Computed values

crystal; space group; system; theory; remark; result
Mo4S5SeTe2; P3m1; -; DFT (LDA); doubtful: it includes the strain energy of another functional's geometry; heat of formation -0.8 eV/atom
tungsten molybdenum nitride (WMoN2); Pmm2; -0.5% [001] uniaxial strain; DFT-PBE; -; "density of states N(E) averaged over approximately E_F ± 0.2 eV 0.531 states/eV per atom; average Fermi velocity 5.372 10⁵ m/s; E_strain 0.426 meV atom⁻¹; uniaxial tensile stress (negative in compression) -2.584 GPa"
scandium gallium boride (ScGa3B3); R3m; -; PET-OMat-S (machine-learned potential); -; average volume per atom 17 Å³ per atom
calcium lead titanium oxide (CaPbTi2O6); P4/mmm; -; DFT-PBEsol; -; average volume per atom 12 Å³ per atom
sodium boride (NaB); P63/mmc; -; r2SCAN+rVV10; -; average volume per atom 15 Å³ per atom
h-BN; P63/mmc; -2% isotropic strain within the (0001) plane; DFT-PBE; -; average electron effective mass 0.51 m_0
titanium silicide (TiSi); Cmmm; +1.2% isotropic strain within the (100) plane; PET-OMAD-S (machine-learned potential); -; minimum optical phonon frequency ω_min at the Γ point (imaginary modes negative) 167.1 cm^-1
magnesium titanium zirconium oxide (Mg2TiZrO6); R3; -; GW (G0W0@PBEsol); -; calculated band gap 6.1 eV